Computed values

amorphous In-Ga-Zn oxide (In:Ga:Zn = 1:2:1), O atom (bonded to 1 Ga and 2 Zn; 2.92 Å from the defect) at an O vacancy with one H 3.5 Å away (charge -1; as H on metal; the missing O was bonded to 1 In and 2 Ga; the metals nearest to the vacant site are In at 1.5 Å, Ga at 1.7 Å, In at 2.6 Å, Ga at 2.9 Å and Ga at 3.2 Å) / HSE06 on r2SCAN geometries (remark: such values missed their lab check; a learned potential made the glass; metals trap two of the electrons, and in HSE06 such forms are almost never as stable as charge +1; the sign means little, as η is near 1) / oxygen-17 quadrupolar coupling C_Q: -4.25 MHz
alpha-Al2O3 in #167, Ga_{Al}–V_{Al} complex, charge 0, spin 3/2, about C1 symmetry, nucleus: O with 3 Al at 1.87 to 1.94 Å, 3.23 Å from the atom with the most spin / DD-PBE0 on HSE06 geometries (remark: a state with opposed spins is lower; the ground state is unsure) / isotropic hyperfine parameter a for ¹⁷O: -18.2 MHz / anisotropic ¹⁷O hyperfine coupling constant b (A∥ = a + 2b): -42.3 MHz / ¹⁷O C_Q: -13.9 MHz / net unpaired spin inside the atomic Voronoi polyhedron: 0.819 electrons
the aqueous cleavage of the Si-Ge bond of Si(GeH3)(SiH3)(OH)-GeH3 (a cluster model of SiGe) by HF2⁻, 3 further explicit waters, etchant at 1 mol/L, associative path / LC-ωPBE-D3(BJ)/SMD//B3LYP-D4 (remark: this method missed its lab check; no saddle was found, so a constrained structure stands in for it) / ΔG‡(TS2) with respect to the separated reactants for Si–Ge bond scission at 25 °C: 81.8 kJ mol⁻¹
bare (100) face of TiN, surface Ti atom (bonded to 5 N, and to S of the adsorbate; level with the adsorbate-free surface's top heavy atom; one of 2 alike) beside the adsorbed product of the step H2S → SH* + H* (H2S dissociates at a bond to H), areal coverage of 0.86 per square nanometer / PBEsol ΔSCF on r2SCAN+rVV10 geometries (remark: its lab check passed, but had no case like this; the product may have lower forms) / XPS chemical shift of Ti 2p3/2 from the substrate component: 0.24 eV
delta-ZnCl2 (100), ligand transfer Cl* + Hacac → acac* + HCl, which hands acac to a top Zn atom (originally bonded to 4 Cl), 1.82 nm² surface cell / RPBE//r2SCAN+rVV10 (remark: r2SCAN+rVV10 missed its lab check on barriers; a lower path may exist; the product has a lower form) / overall energy barrier, desorption included (largest energy rise from any state to any later state): 2.01 eV
α-quartz SiO2, Mg_{Si}–S_{O} complex, charge +1, spin 1/2, about C1 symmetry, nucleus: O with 1 S at 1.59 Å and 1 Si at 1.72 Å, 1.59 Å from the atom with the most spin / DD-PBE0 on HSE06 geometries (remark: this charge is never the stable one) / isotropic hyperfine parameter a for ¹⁷O: -22.1 MHz / anisotropic ¹⁷O hyperfine coupling constant b (A∥ = a + 2b): -23.8 MHz / ¹⁷O C_Q: -10.6 MHz / net unpaired spin inside the atomic Voronoi polyhedron: 0.126 electrons
non-polar orthorhombic (Pbcn) HfO2 with La on 6.25% of the cation sites and compensating vacancies on 1.56% of the O sites, clamped to the polar phase's (001) plane at -1% biaxial strain, in its own lowest orientation, one quasi-random Hf30La2O63 cell / r2SCAN+rVV10 / Bader charge of La (average): 2.16 e / Bader charge of Hf (average): 2.73 e / Bader charge of O (average): -1.37 e
c-BN, C_{N}–Mg_{B} complex, charge +1, spin 1/2, about C1 symmetry, nucleus: B with 4 N at 1.52 to 1.58 Å, 1.52 Å from the atom with the most spin / r2SCAN on HSE06 geometries (remark: probably depends on the cell's size) / C_Q(¹¹B): 0.37 MHz / net unpaired spin inside the atomic Voronoi polyhedron: -0.005 electrons
Si2ON2 in Cmc21, P on N's site / r2SCAN (remark: this charge state isn't settled) / shortest P–Si bond length, q = -4: 2.14 Å / phosphorus displacement from the lattice site in the -4 charge state: 2.38 Å
zircon (ZrSiO4), Al_{Si}–H_{i} complex, charge -1, spin 1/2, about C1 symmetry, nucleus: H with 1 O at 0.98 Å and 1 Zr at 2.49 Å, part of the defect, 2.49 Å from the atom with the most spin / HSE06 (remark: this charge is never the stable one) / weakest principal component of the ¹H hyperfine interaction: 6.31 MHz / ¹H principal hyperfine coupling constant (intermediate in magnitude): 8.49 MHz / ¹H HFC A_zz (principal value of largest magnitude): 21.7 MHz
reaction Hf(HN(CH3)2)(N(CH3)2)3(NH)* → Hf(N(CH3)2)3(NH)* + HN(CH3)2* on Hf/N-terminated HfN(100) / rev-vdW-DF2 (remark: this method missed its lab check; no saddle was found on the path) / E_a along the proposed path (from the adsorbed reactant): 0.61 eV
amorphous In-Ga-Zn-O (In:Ga:Zn = 3:1:1), O atom (of a hydroxyl; neighbours Zn at 1.94 Å (which has 4 O), In at 2.29 Å (5 O), In at 2.33 Å (6 O); H at 0.969 Å; 0.97 Å from the defect) at interstitial H (charge +1; as a hydroxyl; nearest metals Zn at 2.3 Å, Zn at 2.5 Å, In at 2.6 Å, In at 2.8 Å and In at 2.8 Å), spectral broadening 1 eV, measured ZnO peak used as the energy calibration standard / r2SCAN with a full core hole (remark: not checked against measurements; a learned potential made the glass; includes a lasting rearrangement of the glass) / X-ray absorption cross-section σ at O K-edge peak 1 of 3: 1.39 Mb / σ_peak (O K-edge, 2nd of 3 peaks): 0.81 Mb / σ_peak (O K-edge XAS, peak 3 of 3): 0.59 Mb
amorphous In-Ga-Zn-O (In:Ga:Zn = 1:1:4), Zn atom (bonded to 4 O; 3.72 Å from the defect) at an O vacancy holding one H (charge -1; as H on metal; the missing O was bonded to 2 Ga and 2 Zn; nearest metals Zn at 1.3 Å, Ga at 1.9 Å, Ga at 2.4 Å, Zn at 2.5 Å and Zn at 2.9 Å) / r2SCAN (remark: such values missed their lab check; a learned potential made the glass; metals trap two of the electrons, and in HSE06 such forms are almost never as stable as charge +1) / C_Q (e²qQ/h) of ⁶⁷Zn: 23.0 MHz / electric field gradient asymmetry parameter: 0.39
tetragonal rutile SnO2, In_{Sn}–Nb_{Sn} complex, spin-1/2 center with charge +1, near-Cs symmetry / HSE06 / net spin magnetization summed over all In sites: -0.01 electrons / net spin magnetization summed over all Nb sites: 0.00 electrons / net spin magnetization summed over all O sites: 1.02 electrons / net spin magnetization summed over all Sn sites: -0.02 electrons
the reactant complex of the gas-phase protolysis TaBr5 + PH3 → Ta(PH2)Br4 + HBr, singlet / ωB97X-D3(BJ) / d(H–Br) for the bond formed by the reaction: 3.23 Å / Mayer bond order of the H–Br bond formed in the reaction: 0.00
ordered In0.25Al0.75P in #215, point defect Mo_{In}, ordered alloy / r2SCAN (remark: the spin is unsure) / no. of unpaired e⁻ (charge +1): 2 / no. of unpaired e⁻ (charge -1): 0.0 / m_loc(Mo), q = +1, PAW-sphere projection: 1.64 μ_B